Calculated properties

When KAuF6 (space group R-3m) is calculated with PBEsol (remark: doubtful: two programs disagree under PBEsol), the birefringence Δn (ne − no) is 0.057. When WInO4 (space group P21/c) (ε_[100] = -1.2%, uniaxial) is calculated with r2SCAN, the lattice parameter along the a axis is 5.645 Å, the unit-cell edge length b is 4.793 Å, the cell length c is 5.681 Å, the ρ_calc is 8.353 g/cm3, the average nearest-neighbor distance ⟨dNN⟩ is 1.968 Å and the minimum distance from O to its nearest neighbors is 1.919 Å.